In2SbAlAs4 in R3m | r2SCAN+D3(BJ)-ATM | DOS within ~0.2 eV of E_F 0.125 states/eV per atom
ZrMoCo4 in #216 | LDA | DOS within ~0.2 eV of E_F 1.687 states/eV per atom
YPd3Ga4 in P4/mmm | r2SCAN-L | DOS within ~0.2 eV of E_F 0.479 states/eV per atom
Zn2CdO3 in #71 | r2SCAN | DOS within ~0.2 eV of E_F 0.084 states/eV per atom
NiCuAg3 in #8, pressurized to 8 GPa | AM05 | DOS within ~0.2 eV of E_F 0.420 states/eV per atom
Sm2ZnAl in #123, in the Sm2ZnIn lattice | PBEsol | DOS within ~0.2 eV of E_F 4.312 states/eV per atom | average v_F 0.681 10⁵ m/s | spin polarisation in the vicinity of the Fermi level 84.77 % | largest atomic spin magnetic moment 5.692 μB
HfInSeS in R3m | optB88-vdW | DOS within ~0.2 eV of E_F 0.453 states/eV per atom | average v_F 4.918 10⁵ m/s
Hf3Ru2Au in #123 | r2SCAN+rVV10 | DOS within ~0.2 eV of E_F 0.440 states/eV per atom
LaIrZn in #187, under uniaxial strain of +1.6% in the [1-100] direction | r2SCAN+SOC | DOS within ~0.2 eV of E_F 0.476 states/eV per atom | average v_F 3.924 10⁵ m/s | energy relative to the unstrained structure -0.108 meV per atom | tension-positive uniaxial stress -0.196 GPa
BaAuSn in #194, -0.75% (11-20) biaxial strain | HSE06 | DOS within ~0.2 eV of E_F 0.854 states/eV per atom | energy relative to the unstrained structure 0.371 meV per atom | ⟨σ_∥⟩ (tension positive) -0.213 GPa
Sr2IrPtIn4 in #38 | HSEsol | DOS within ~0.2 eV of E_F 0.352 states/eV per atom
CaYC4 in #65, under uniaxial strain of +3% in the [001] direction, other dimensions fixed | r2SCAN | DOS within ~0.2 eV of E_F 0.150 states/eV per atom | energy relative to the unstrained structure 6.290 meV per atom | tension-positive uniaxial stress 4.276 GPa
BaMgPd2Zn2 in #164, +1% (11-20) biaxial strain | LDA | DOS within ~0.2 eV of E_F 0.407 states/eV per atom | energy relative to the unstrained structure 1.015 meV per atom | ⟨σ_∥⟩ (tension positive) 0.778 GPa
ScNi4In in #216 | r2SCAN | DOS within ~0.2 eV of E_F 0.717 states/eV per atom | ħω_p (directional average) 3.542 eV | direction-averaged ρλ 11.82 10⁻¹⁶ Ω m²
WRu in #129 | HSE06 | DOS within ~0.2 eV of E_F 0.711 states/eV per atom
RuPdGaAl in #216 | HSE06 | DOS within ~0.2 eV of E_F 0.285 states/eV per atom | average v_F 5.825 10⁵ m/s | G_H 83.47 GPa | modulus of elasticity (Hill average) 220.0 GPa | c11 280.8 GPa | c12 161.2 GPa